DFT results

1. SrAu5 in P6/mmm, Cs substituting for Sr, 16.7% Cs: r2SCAN lattice constant a 5.755 Å, lattice constant c 4.530 Å, mean distance from the doped site to its 18 nearest neighbours 3.612 Å, change in volume per atom 1.485 %
2. ordered Mg₀.₂₅Zn₀.₇₅S₀.₇₅Se₀.₂₅ in #8: PBE+D3 (remark: doubtful: it includes the strain energy of another functional's geometry) formation energy -0.91 eV per atom
3. CeRh₂P₂(100) slab in #129, film 8.2 angstroms in thickness: PBEsol mean distance to the nearest neighbour 2.436 Å, distance between the film's outermost nuclei 6.635 Å, shortest distance between two atoms 2.264 Å
4. ZrSiC₂ in #186, Sc atom occupying a Zr lattice site (Sc_Zr), doped with 12.5% scandium, biaxially strained by +1% in the ordered crystal's own (0001) plane: B3LYP calculated widest gap near the Fermi level 1.464 eV, calculated gap between filled and empty levels 0.393 eV, largest spin moment on one atom 0.098 μB
5. Ge₂Sb₂Se₅ in #164, free-standing 2D crystal, 1-layer: rev-vdW-DF2 calculated smallest direct gap 0.712 eV
6. L12 FePd₃ in #221, Mn atom occupying a Fe lattice site (Mn_Fe), 25% Mn doping: PBE lattice constant a 3.895 Å, mean distance from the doped site to its 12 nearest neighbours 2.767 Å, change in volume per atom 0.502 %
7. tantala(010) slab in #65, film 6.5 angstroms in thickness: RPBE electron affinity 3.43 eV [observed: Ta2O5 (phase not stated): electron affinity = 3.3 eV]
8. PtSeTe in P3m1, neutral Te vacancy, 27-atom cell: PBE mean outward shift of the defect site's first shell of neighbours 0.022 Å, largest shift of a host atom 0.089 Å
9. Cu₂GaBi in #187, Pb atom occupying a Bi lattice site (Pb_Bi), on 1 of 8 sublattice sites: PET-OMat-S (machine-learned potential) substitution energy 0.05 eV
10. In₅GaAsSb₅ in #8: PET-OMat-S (machine-learned potential) volume 34.2 Å³ per atom
11. PdNiGe₂, thin (100)-oriented layer, thickness ≈ 9 Å, indices referred to the ordered cell, Pt substituted for the outermost Ni: LDA density of states within about 0.2 eV of the Fermi level 0.456 states/eV per atom
12. ordered Cs₀.₂₅Rb₀.₇₅H in #221, neutral H interstitial (Hᵢ), 32 atoms per supercell, pure elements as reference: WC (remark: doubtful: it includes the strain energy of another functional's geometry) formation energy 1.01 eV
13. CuAu-type LiBi(110) slab, film 7.1 angstroms in thickness: PBEsol surface energy 0.49 J/m²
14. Ba3Zr2SnO9 in Cmmm: PBE+U volume 15.1 Å³ per atom
15. GaAl₅PAs₅ in #156, neutral P-on-Al antisite defect (P_Al) (site 2 of 5), 36-site supercell: PBE density of states within about 0.4 eV of the Fermi level 0.293 states/eV per atom
16. Heusler TiRu₂Al, Mn atom occupying a Ti lattice site (Mn_Ti), on 1 of 8 sublattice sites: r2SCAN net spin moment of the cell 1.557 μB, largest spin moment on one atom 3.040 μB